Calculated properties

We ran r2SCAN on a Zn atom (bonded to 4 O; 3.30 Å from the defect) at interstitial H (charge -1; as H on metal; nearest metals Ga at 1.6 Å, Zn at 1.8 Å, Zn at 2.9 Å, Zn at 3.2 Å and Zn at 3.3 Å) in amorphous InGaZnO4 (remark: not checked against measurements; a learned potential made the glass; the structure isn't a minimum in HSE06; usually not the lowest form at this charge; without the cell's charged background, about 0.2 eV higher per unit of positive charge; with the core hole its sign may differ) and found that its Zn 1s binding energy shift in the initial-state approximation, relative to the Zn mean in the pristine film is -0.37 eV and its initial-state Zn 1s core-level binding energy shift relative to the same atom in the defect-free structure is -0.15 eV.